Computed values

formula  space group  case  method  remark  formation energy [eV]
CdPb3S6Sn2  P-1, #2  V_S^0 defect (next to 4 Pb and 2 Sn), pure-element reservoirs, 36-atom supercell  r²SCAN  doubtful: it includes the strain energy of another functional's geometry  1.96
Cr3Mn3O8  C2/m, #12  V_Mn^0 defect (4-fold site), pure-element reservoirs, 28-atom supercell  r²SCAN  not the ground state  3.05
N6NbTi3Zr2  P3m1, #156  Ti_Nb^0 defect, pure-element reservoirs, 48-atom supercell  HSE06  doubtful: it includes the strain energy of another functional's geometry  -1.49
MoNb3W3  Cm, #8  Mo_Nb^0 defect (site 2 of 3), pure-element reservoirs, 28-atom supercell  PET-OMAD-S (machine-learned potential)  -  -0.11
AgCu8Sn3  C2, #5  Ag_Sn^0 defect (next to 12 Cu), pure-element reservoirs, 48-atom supercell  OFR2  doubtful: it includes the strain energy of another functional's geometry  0.16
Ag2NbPd9  P4/mmm, #123  Pd_Ag^0 defect, pure-element reservoirs, 24-atom supercell  HSE06  doubtful: it includes the strain energy of another functional's geometry  0.01
Pb4SSe2Te  R3m, #160  Se_Te^0 defect, pure-element reservoirs, 32-atom supercell  PBEsol  -  -0.30
MnSn4Te5  I4, #79  V_Te^0 defect (next to 2 Mn and 4 Sn), pure-element reservoirs, 30-atom supercell  HSE06  not the ground state; doubtful: it includes the strain energy of another functional's geometry  2.22